Computed values

β-PbO₂, under uniaxial strain of +0.8% in the [110] direction
functional: PBE
mean strain normal to the load axis: -0.093 %

IrPt₂NiSi₂ (No. 166)
functional: r2SCAN
remark: doubtful: it includes the strain energy of another functional's geometry
E_form: -0.1 eV/atom

alpha-ThSi2-type SrSi₂, under uniaxial strain of -2.4% in the [001] direction
functional: CHGNet 0.3.0 (machine-learned potential)
strain energy Es: 1.266 meV atom⁻¹
uniaxial stress (+ tensile, − compressive): -0.424 GPa

SiPCl (No. 1), under uniaxial strain of -0.8% in the [001] direction
functional: r2SCAN+D3(BJ)
hole effective mass (harmonic mean over directions): 0.409 mₑ
strain energy Es: 0.595 meV atom⁻¹
uniaxial stress (+ tensile, − compressive): -0.800 GPa

Th₂N₂BrCl (No. 11), (001) biaxial strain, ε = +1.5%
functional: PBEsol
effective mass of electrons: 0.67 mₑ

MoVN2 (Pmm2)
functional: SCAN
cell volume per atom: 9 Å³ per atom

LaY₄N₅ (No. 166)
functional: PBE
cell volume per atom: 15 Å³ per atom

HfMoPb₂S₄ (No. 187), under uniaxial strain of +1.5% in the [11̄00] direction
functional: optB88-vdW
cell volume per atom: 23 Å³ per atom